Formula, Case, Method, Remark, B_VRH [GPa], Modulus of rigidity (Hill average) [GPa]
"polar orthorhombic (Pca21) Hf0.5Zr0.5O2 with Sc on 6.25% of the cation sites, compensating vacancies on 1.56% of the O sites and uncompensated vacancies on 3.12% of the O sites", "stress-free, one quasi-random Hf15Zr15Sc2O61 cell", r²SCAN, not checked against measurements, 203, 101
polar orthorhombic (Pca21) HfO2 with La on 6.25% of the cation sites and F on 3.12% of the anion sites, "stress-free, one quasi-random Hf30La2O62F2 cell", r2SCAN+rVV10, not checked against measurements, 215, 108